rhombohedral ordered Zr$_{0.25}$Ti$_{0.75}$Te$_2$ [R-3m] by r2SCAN+D3(BJ) -> stiffness matrix element C44 5.95 GPa, polycrystalline Poisson's ratio ν (Hill average) 0.281